{"formula": "F on O's site in amorphous In-Zn oxide (In:Zn = 5:1)", "case": "at an O site originally bonded to In at 2.10 Å, In at 2.11 Å, In at 2.15 Å, Fermi level at the conduction band minimum, against ½F2 and ½O2", "xc": "r2SCAN meta-GGA", "remark": "a learned potential made the glass; not checked against measurements; one site in one model; may include the glass's own relaxation; the ion has left its site, so it's more like an interstitial near a neutral vacancy; in a larger cell the conduction band may take its electrons", "E_f (q = -1) [eV]": 1.13}
{"formula": "amorphous ternary oxide containing indium and zinc in a mole ratio of 1 to 2", "case": "O atom (neighbours In at 2.04 Å (which has 4 O), Zn at 2.05 Å (5 O), Zn at 2.06 Å (4 O), In at 2.20 Å (4 O); 2.32 Å from the defect) at an O vacancy holding one H (charge +1; as H on metal; the missing O was bonded to 4 In; nearest metals In at 1.9 Å, In at 2.2 Å, In at 2.5 Å, Zn at 2.9 Å and In at 2.9 Å)", "xc": "HSE06 ΔSCF on r2SCAN geometries", "remark": "not checked against measurements; a learned potential made the glass; without the cell's charged background, about 0.2 eV higher per unit of positive charge", "EB(O 1s) − ⟨EB(O 1s, defect-free film)⟩ [eV]": 0.47}
{"formula": "F at the (11-21)[1-100] symmetric tilt grain boundary in hcp Ru", "case": "1.19 solute atoms per nm²", "xc": "r2SCAN meta-GGA", "remark": "this method missed its lab check", "impurity segregation energy at its preferred segregation site, relative to its preferred site in bulk ruthenium (negative if bound) [eV]": -1.14}
{"formula": "wurtzite-type GaN doped with zinc on 4.17% of the cation sites and oxygen on 4.17% of the anion sites", "case": "σ = 0, single SQS configuration, Ga₄₆Zn₂N₄₆O₂", "xc": "GGA-PBEsol", "remark": "the same calculation in r2SCAN+rVV10 missed its lab check", "ordinary component of the high-frequency dielectric tensor, E ⊥ c": 5.83, "optical dielectric constant along the c-axis": 6.02}
{"formula": "electron-induced dipolar dissociation of gaseous ZrOBr₂ into O⁻ and ZrBr₂⁺", "xc": "B2GP-PLYP-D3(BJ)//ωB97X-D3(BJ)", "remark": "not checked against measurements", "0 K thermochemical threshold energy [eV]": 13.46}
{"formula": "tetragonal (P42/nmc) HfO2 with La on 6.25% of the cation sites and compensating vacancies on 1.56% of the O sites", "case": "clamped to the polar phase's (111) plane at -3% biaxial strain, in its own lowest orientation, one quasi-random Hf30La2O63 cell", "xc": "r2SCAN+rVV10", "remark": "this method missed its lab check; the tetragonal cell is distorted, and is tetragonal only on average", "mean static dielectric constant at fixed strain": 32.6, "static relative permittivity perpendicular to the film plane, strain held fixed, 4-fold axis inclined about 55° to the normal": 41.9, "lowest eigenvalue of the clamped static dielectric tensor": 25.7, "middle principal static relative permittivity at fixed strain": 26.1, "maximum principal value of the clamped static dielectric tensor (constant strain)": 46.0}
{"formula": "a free-standing (001) film of 6 cation layers cut from θ (C2/m) Al2O3", "case": "indexed on a 11.8 × 2.9 × 5.6 Å cell, at +2% biaxial strain, bare", "xc": "HSE06 on r2SCAN+rVV10 geometries", "remark": "this method missed its lab check; the k-mesh can miss a band edge", "E_vac − E_VBM(bulk) averaged over both surfaces [eV]": 10.55}
{"formula": "freestanding (100)-oriented nonpolar Pbcn HfO₂ thin film with a thickness of 6 cation layers", "case": "indices w.r.t. 4.9×5.7×5.2 Å cell, O swapped for 2 F on both sides, 1× per side per 30 Å²", "xc": "PBEsol on r2SCAN+rVV10 geometries", "remark": "not checked against measurements", "surface energy γ (mean of both faces, relative to the crystal and free HF and H2O at 0 K) [J/m2]": 0.50, "energy measured from bulk monoclinic (P21/c) and reservoirs of free HF and H₂O at 0 K [meV per cation]": 287.6, "bulk energy of the parent phase with respect to monoclinic P21/c bulk [meV per cation]": 133.1, "ΔE_rxn per O exchanged for 2 F (clean-slab reference, HF consumed, H₂O formed, negative if favored) [eV]": -2.654, "magnitude of the vacuum-level step across the film [eV]": 0.00}
{"formula": "alpha-quartz SiO₂", "sg": "#154", "case": "Ag at an interstitial site, charge +2, spin 1/2, about C2 symmetry, nucleus: O with 2 Si at 1.69 Å and 1 Ag at 2.06 Å, 2.06 Å from the atom with the most spin, mean of 2 alike", "xc": "PBEsol on HSE06 geometries", "Fermi contact hyperfine coupling a_iso of ¹⁷O [MHz]": -27.6, "¹⁷O anisotropic HFCC A_aniso (A∥ = A_iso + 2A_aniso) [MHz]": -20.2, "eQV_zz/h at the ¹⁷O nucleus [MHz]": 5.98, "site spin magnetisation (Voronoi-cell integration) [electrons]": 0.119}
{"formula": "zinc-blende ZnSe", "sg": "#216", "case": "substitutional W impurity at the Zn site", "xc": "r2SCAN with HSE06 band edges", "remark": "a further charge may be stable", "upper limit of the stable charge-state range [e]": 2, "lowest stable charge state [e]": 0.00}
{"formula": "Si₂H₆* → SiH₃SiH₂* + H* on Mo(110) precovered with 5.3 Cl/nm²", "case": "1.12 nm² surface supercell", "xc": "harmonic transition-state theory on RPBE//rev-vdW-DF2", "remark": "an adsorbate has partly split; it may split as it lands", "log10 k_fwd (s⁻¹) at 200 °C": 12.1, "log10 k_fwd (s⁻¹) at 300 °C": 12.3, "log10 k_fwd (s⁻¹) at 400 °C": 12.5}
{"formula": "Zr substituting for Al at the Σ9 (221)[1-10] symmetric tilt grain boundary in CsCl-type NiAl", "case": "0.25 nm² of boundary per Zr atom, tensile test along the boundary normal at T = 0 K, in-plane lattice constants held fixed, 56-site bicrystal, shortest in-plane dimension 4.0 Å, boundary separation 14 Å", "xc": "RPBE", "remark": "not checked against measurements; a lower structure of the boundary may exist; too small to tell from the scatter between runs", "relative difference in ideal tensile strength (segregated minus clean boundary) [%]": 1.1}
{"formula": "a free-standing (112) film of 16 cation layers cut from tetragonal (P42/nmc) ZrO2", "case": "indexed on a 3.6 × 3.6 × 5.2 Å cell, bare", "xc": "r2SCAN+rVV10", "remark": "not checked against measurements", "mean cation–anion bond length in cation layer 1 (numbered from the surface, average of the two faces) [Å]": 2.090, "mean cation–anion bond length in cation layer 2 (numbered from the surface, average of the two faces) [Å]": 2.116, "mean cation–anion bond length in cation layer 3 (numbered from the surface, average of the two faces) [Å]": 2.167, "mean cation–anion bond length in cation layer 4 (numbered from the surface, average of the two faces) [Å]": 2.141, "mean cation–anion bond length in cation layer 5 (numbered from the surface, average of the two faces) [Å]": 2.163, "mean cation–anion bond length in cation layer 6 (numbered from the surface, average of the two faces) [Å]": 2.153}
{"formula": "gaseous OsCl4⁺", "case": "doublet, cation of: osmium tetrachloride", "xc": "ωB97X-D3(BJ)", "E_ZPE [eV]": 0.143, "minimum harmonic frequency ω_min [1/cm]": 42, "highest harmonic frequency [1/cm]": 484}
{"formula": "surface reaction CH₃OH* → CH₃O* + H* on the Al-terminated γ-TiAl(110) surface", "xc": "r2SCAN+rVV10//rev-vdW-DF2", "remark": "the same calculation in rev-vdW-DF2 missed its lab check; the slab's lower magnetic state isn't used", "transition-state energy relative to the adsorbed reactant [eV]": 0.42, "energy of the activated complex relative to the reactant in the gas phase [eV]": -0.39}
{"formula": "HfSiO4", "sg": "I41/amd", "case": "Si on Hf's site, charge -2, C1 symmetry", "xc": "HSE06 at r2SCAN's lattice", "interatomic distance d_Si–O from the defect Si, averaged over 2 adjacent O atoms [Å]": 1.898}
{"formula": "amorphous In-Ga oxide (In:Ga = 1:1)", "case": "In atom (neighbours O at 2.10, 2.10, 2.11, 2.12 and 2.15 Å; nearest metal In at 3.12 Å), defect-free, quenched sample 2", "xc": "LAK ΔSCF on r2SCAN geometries", "remark": "not checked against measurements; a learned potential made the glass", "EB(In 3d) − ⟨EB(In 3d, defect-free film)⟩ [eV]": 0.14}
{"formula": "amorphous phase of In-Ga-Zn-O with 4:2:3 cation stoichiometry", "case": "O atom (bonded to 2 In and 2 Ga; 3.36 Å from the defect) at interstitial H (charge +1; as a hydroxyl; nearest metals Zn at 2.3 Å, Zn at 2.4 Å, In at 2.7 Å, In at 2.8 Å and Ga at 2.9 Å)", "xc": "LAK on r2SCAN geometries", "remark": "such values missed their lab check; a learned potential made the glass; the structure isn't a minimum in HSE06; includes a lasting rearrangement of the glass", "NQCC C_Q for ¹⁷O [MHz]": 3.11}
{"formula": "a-Si₃N₄ (4.3 NH₂/nm², 4.3 NH/nm²) after the reaction N-H* + MoF₆ → N-MoF₅* + HF", "case": "reaction MoF5* + H2 → MoHF4* + HF, 1.16 nm² surface unit cell, gas-phase pressure of 10 Pa", "xc": "transition-state theory on optB88-vdW//r2SCAN+rVV10", "remark": "not checked against measurements; its edge-sharing tetrahedra may be unusually reactive; one patch of a glass that a learned potential made; the precursor's own reaction is doubtful; the saddle may be that of another motion; the slab has a lower form", "Arrhenius activation energy of the surface reaction starting from the adsorbed state at 250 °C [eV]": 1.10, "log10 of the forward rate constant from the adsorbed state (s⁻¹) at 250 °C": -1.3, "lg(k_rev/s⁻¹), T = 250 °C": 11.8, "log10 of the reaction probability per surface collision at 250 °C": -15.6}
{"formula": "bixbyite In₂O₃", "case": "substitutional Sn impurity at the In site, substitutional site 8a, coordination number 6 with O ligands, mean bond length at the site 2.18 Å", "xc": "r2SCAN with HSE06 band edges", "remark": "a further charge may be stable; this method missed its lab check", "upper limit of the stable charge-state range [e]": 1, "lowest stable charge state [e]": 0.00}
{"formula": "splitting of Ti(HBr)(NH₂)Br₂* into Ti(NH₂)Br₂* + HBr* on the mixed nitrogen/titanium-terminated TiN(100) surface", "xc": "rev-vdW-DF2", "remark": "this method missed its lab check; freeing the products takes more than this barrier; only an estimate, as no saddle converged; a reactant or product has no intact minimum", "transition-state energy relative to the adsorbed reactant [eV]": 0.20}
{"formula": "Σ5 [001] (110)/(71̄0) asymmetrical tilt grain boundary in face-centered cubic iridium", "xc": "RPBE", "remark": "not checked against measurements", "work of separation (W_sep) [J/m2]": 3.90}
{"formula": "oxygen vacancy (V_O) in amorphous indium gallium zinc oxide with In:Ga:Zn = 3:2:1", "case": "realization no. 3 of the 174-atom cell, electron chemical potential at the CBM, atomic reference ½O₂", "xc": "DD-PBE0", "remark": "a learned potential made the glass; not checked against measurements; corrected for the glass's own relaxation", "combined formation (lowest) and long-range migration energy, E_f + Eb, in the +2 charge state [eV]": 3.85}
{"formula": "gaseous WBr5", "case": "name: tungsten pentabromide", "xc": "ωB97X-D3(BJ)", "E_ZPE [eV]": 0.124, "minimum harmonic frequency ω_min [1/cm]": 24, "highest harmonic frequency [1/cm]": 309}
{"formula": "Si–Ge oxidation by HO₂⁻(aq) in SiGe modeled as the Si(GeH₃)₂(OH)-GeH₃ cluster", "case": "3 more waters included explicitly, 1 mol dm⁻³ etchant, oxidation proceeds stepwise", "xc": "PBE0-D3(BJ)/SMD//B3LYP-D4", "remark": "this method missed its lab check; ωB97M-V's barriers for Ge and SiGe are far above those from measured etch rates", "overall free-energy barrier ΔG‡ (25 °C, largest climb from the reactants or any earlier minimum) [kJ mol⁻¹]": 47.4, "base-10 logarithm of the per-bond Eyring rate in s⁻¹ at 25 °C and an etchant concentration of 1 mol L⁻¹": 4.5}
{"formula": "stepped 4H-SiC(0001) surface with bilayer steps, H-terminated except at the reaction site", "case": "reaction SiCl4(g) → SiCl3* + Cl* (dissociative adsorption) at two neighbouring atoms of a step's edge (bare C and bare C), surface cell area 2.62 nm²", "xc": "transition-state theory on ωB97M-V//r2SCAN+rVV10", "remark": "r2SCAN+rVV10 missed its lab check on barriers; a spin crossing wasn't calculated", "log10 of the reaction rate per free site in s⁻¹ from the gas at 1 Torr and 1100 °C": -2.5, "log10 of the reaction rate per free site in s⁻¹ from the gas at 1 Torr and 1350 °C": -1.9, "log10 of the reaction rate per free site in s⁻¹ from the gas at 1 Torr and 1600 °C": -1.4, "common logarithm of the rate constant in s⁻¹ for the adsorbed reactant to cross the barrier at 1100 °C": 6.3, "common logarithm of the rate constant in s⁻¹ for the adsorbed reactant to cross the barrier at 1350 °C": 7.1}
{"formula": "isolated neutral Cl–Cl atom pair", "case": "lowest unrestricted SCF solution located", "xc": "scalar-relativistic Hartree-Fock", "remark": "unlike r2SCAN's", "net unpaired electron count at an internuclear distance of 0.3 Å": 0.00}
{"formula": "amorphous InGaZnO4 of low density (5.24 g/cm³)", "case": "nearest metal to an H on metal at an O vacancy holding two H (charge +2)", "xc": "r2SCAN ΔSCF", "remark": "not checked against measurements; a learned potential made the glass; without the cell's charged background, about 0.2 eV higher per unit of positive charge; some sites include a lasting rearrangement of the glass", "mean Ga 2p core-level binding-energy shift over 6 Ga sites (relative to the Ga mean in the defect-free film) [eV]": 0.32, "lowest shift in Ga 2p core-electron binding energy (ΔCEBE) among 6 gallium sites, measured from the gallium mean in the defect-free film [eV]": 0.14, "Ga 2p binding energy minus its mean over Ga atoms in the defect-free film, highest of 6 sites where the atom in question is Ga [eV]": 0.44}
{"formula": "H₂O + Ti(OH)₃(OSi(OH)₃) → Si(OH)₄ + Ti(OH)₄ (in water)", "case": "in pure water, 1 M undissociated molecules, continuum solvation only", "xc": "ωB97M-V/C-PCM//B3LYP-D4", "remark": "checked against only a few measurements", "ΔG_rxn at 25 °C [kJ mol⁻¹]": 2.5}
{"formula": "Al₀.₇₅Sc₀.₂₅N in the sodium chloride structure with Be occupying 12.5% of the cation positions and 4.17% of the N positions left vacant to balance the charge", "case": "σ = 0, single SQS configuration, Al₃₀Sc₁₂Be₆N₄₆", "xc": "r2SCAN meta-GGA", "remark": "the same calculation in HSE06 missed its lab check", "computed Eg (counting any defect levels) [eV]": 2.23}
{"formula": "amorphous ternary oxide containing gallium and zinc in a mole ratio of 1 to 1", "case": "Ga atom (bonded to 4 O; 3.99 Å from the defect) at an O vacancy (charge 0; the missing O was bonded to 2 Ga and 1 Zn; nearest metals Zn at 1.6 Å, Ga at 1.6 Å, Ga at 2.7 Å, Zn at 3.7 Å and Ga at 3.7 Å)", "xc": "r2SCAN meta-GGA", "remark": "such values missed their lab check; a learned potential made the glass", "⁷¹Ga QCC (C_Q) [MHz]": 21.2, "EFG asymmetry parameter η": 0.52}
{"formula": "O-vacancy defect near the interface of an amorphous HfO₂ film on amorphous InGa₃Zn₂O₈", "case": "distance to interface 1 = 2.0 Å, in a-HfO₂, nearest neighbors 3 × Hf, 1 × Zn", "xc": "HSE06 hybrid DFT", "remark": "one site in one model; one charge is only metastable; includes a wider rearrangement of the stack; a charge may be bound only by the small cell; a lower structure may be missing; this method missed its lab check; includes rebonding", "charge transition level above the a-InGa₃Zn₂O₈ VBM for +1 → +2, at the fixed geometry of the initial charge state [eV]": 3.14, "E(q = +2, geometry of q = +1) − E(q = +2, relaxed geometry) [eV]": 2.10, "mass-weighted displacement ΔQ between charge states +2 and +1 [amu^½ Å]": 17.5}